First-principles data

## zircon-type ZrSiO<sub>4</sub>, Si vacancy (VSi), μ<sub>tot</sub>(q = -1) = 1 μB, μ<sub>tot</sub>(q = -2) = 0 μB, q = -1 in a metastable atomic configuration
DFT-HSE06 results
remark: one charge is never the lowest (negative U)
(−1/−2) charge transition level above the VBM: 2.92 eV
(−1/−2) charge transition level below the CBM: 3.53 eV

## diamond cubic Si (Fd-3m), Pt on Si's site next to Se on Si's site, net spin 1 μB at charge +1 and 2 μB at charge 0
DFT-HSE06 results
remark: the spin is unsure
(+1/0) charge transition level above the VBM: 0.71 eV
donor ionization energy (+1/0): 0.43 eV

## monoclinic HfO<sub>2</sub>, Sc–Cu defect pair (Sc<sub>Hf</sub>–Cu<sub>i</sub>), most stable configuration of each charge state
DD-r²SCAN results
remark: not checked against measurements
(+2/+1) charge transition level above the VBM: 1.19 eV
pressure coefficient of the energy separation from the VBM up to the (+2/+1) level: 1 meV/GPa
d(E<sub>C</sub> − E<sub>T</sub>)/dp, +2/+1 level: 7 meV/GPa

## one extra Rb atom in porous carbon-doped silicon oxide (SiCOH) with two methyl groups for each three Si, mean over the most stable site of each cell
r²SCAN+rVV10 on r²SCAN geometries results
remark: not checked against measurements; the glass is a bond-switching model; charge or spin leaves the guest in some cells
(+1/0) charge transition level above the VBM: 5.26 eV